hydroxyl-terminated bixbyite In$_{2}$O$_{3}$(111) with 3.4 bridging OH groups per square nanometer, C atom (in C5HF6O2; bonded to O and 2 C; one of 2 alike) of reacted hexafluoroacetylacetone (enol) (split into C5HF6O2 (on In) and H (on O)), at a coverage of 0.56/nm² / HSE06 ΔSCF on r2SCAN+rVV10 geometries (remark: not checked against measurements; other products may be lower; less sure, as electrons probably drifted into a level that the hole pulls down) / core-level C 1s binding-energy shift (relative to C bonded to O and 2 C in gaseous Hhfac, a mean over 2 such atoms): -2.44 eV
bare (111) surface of cubic bixbyite Y$_{2}$O$_{3}$, surface Y atom (bonded to 5 O, and to Cl of the adsorbate; 1.1 Å below the adsorbate-free surface's top heavy atom; Y-O 2.17 to 2.31 Å, Y-adsorbate Cl 2.74 Å; one of 4 alike) beside reacted HfCl4 (split into Cl3Hf (on O and Y) and Cl (on Y)), at a coverage of 0.52/nm² / HSE06 ΔSCF on r2SCAN+rVV10 geometries (remark: its lab check passed, but had no case like this; its calibration, in a metal, may not carry over; other products may be lower; less sure for a transition metal in a compound) / binding energy E$_{b}$ of the yttrium 3d5/2 level with respect to the vacuum level of the surface without adsorbates (calibrated to one measured line): 161.01 eV
(111) face of germanium capped with hydrogen atoms, reaction Ge2H6(g) + H* → GeH3* + GeH4(g) (exchange with a surface group; the molecule's Ge atom gives one of its own H atoms to the leaving group, and takes the surface's) at a surface Ge atom, 1.25 nm² surface cell / transition-state theory on HSE06-D3(BJ)//r2SCAN+rVV10 (remark: not checked against measurements) / base-10 logarithm of the per-site rate (s⁻¹, per free site) of barrier crossing from the gas at 1 Torr and 300 °C: -7.5 / base-10 logarithm of the per-site rate (s⁻¹, per free site) of barrier crossing from the gas at 1 Torr and 400 °C: -5.9 / base-10 logarithm of the per-site rate (s⁻¹, per free site) of barrier crossing from the gas at 1 Torr and 500 °C: -4.7 / log10 k (s⁻¹) for barrier crossing from the adsorbed state, 300 °C: 0.1 / log10 k (s⁻¹) for barrier crossing from the adsorbed state, 400 °C: 2.0 / log10 k (s⁻¹) for barrier crossing from the adsorbed state, 500 °C: 3.5
4H-silicon carbide (P6$_{3}$mc, No. 186), $\mathrm{Cl_{C}}$–$\mathrm{Ti_{Si}}$ pair, 4H polytype, charge 0, spin 1/2, on the quasi-cubic site of C and the quasi-cubic site of Si, about Cs symmetry, nucleus: Si with 4 C at 1.83 to 1.90 Å, 3.23 Å from the atom with the most spin, mean of 2 alike / DD-PBE0 on HSE06 geometries (remark: the ground state is unsure; the isotropic part lacks core polarization) / ²⁹Si a$_{iso}$: -12.2 MHz / anisotropic part b of the silicon-29 hyperfine interaction (where A∥ = a + 2b): -0.98 MHz
amorphous Ga-Zn oxide (Ga:Zn = 5:1), O atom (bonded to 3 Ga at 1.84 to 1.86 Å) (the lower in coupling of 2 such), defect-free, quenched sample 6 / HSE06 on r2SCAN geometries (remark: such values missed their lab check; a learned potential made the glass) / ¹⁷O quadrupolar coupling constant C_Q: 6.28 MHz
free-standing 2H-phase WSe$_{2}$ monolayer with one Se atom replaced by NH$_{2}$ / rev-vdW-DF2 (remark: such values missed their lab check) / (0/−1) acceptor level below the conduction band: -0.11 eV
amorphous In-Ga-Zn oxide (In:Ga:Zn = 1:3:6), O atom (bonded to 3 Zn; 2.74 Å from the defect) at an O vacancy (charge 0; the missing O was bonded to 4 Zn; nearest metals Zn at 1.6 Å, Zn at 1.8 Å, Zn at 1.8 Å, Zn at 2.9 Å and Zn at 3.1 Å) / DFT (r2SCAN) (remark: not checked against measurements; a learned potential made the glass; with the core hole its sign may differ) / initial-state O 1s core-level binding energy shift relative to the O average in the defect-free film: -0.66 eV / initial-state O 1s core-level shift (CLS) from the same atom's binding energy in the pristine structure: -0.19 eV
step IrCl(CO)$_{3}$* + Zn* → Ir(CO)$_{3}$* + ZnCl* on Ir(111) with a preadsorbed Zn coverage of 15.5 nm⁻², surface cell area 1.03 nm² / optB88-vdW//rev-vdW-DF2 (remark: the same calculation in rev-vdW-DF2 missed its lab check on clean surfaces' barriers; it may split as it lands; the barrier may be too low, as DFT didn't follow the whole path; DFT didn't follow the whole path) / activation energy relative to the separately adsorbed reactants: 0.10 eV